Simulation summary

HSE06 ΔSCF on r2SCAN geometries run on diamond-cubic Ge [Fd-3m], As on Ge's site next to interstitial F, at the measured lattice, charge 0, atom: Ge with 1 F at 2.02 Å, 3 Ge at 2.45 Å and 1 As at 2.67 Å, 2.0 Å from the defect (remark: such values missed their lab check; one k-point can split like atoms by about 0.3 eV) finished: Ge 2p core-level binding energy shift from the defect-free crystal = 0.27 eV